MgAl2SiO6 (R3), temperature: 300, grain: 20 by HSE06 -> HSE06 lattice thermal conductivity κ_lat in the c direction at 300 K from the phonon Boltzmann equation 24.67 W m⁻¹ K⁻¹
(11-20)-oriented IrSb surface (P63/mmc) by r2SCAN -> E_surf 1.2 J/m²
WSiTe (P4/nmm) by r²SCAN+D4 -> modulus of rigidity 37 GPa, Young's modulus E 93 GPa
(10-11)-oriented (As2)(S6)2(As4O6)2 surface (R-3m) by r²SCAN+rVV10 -> E_surf 0.1 J/m²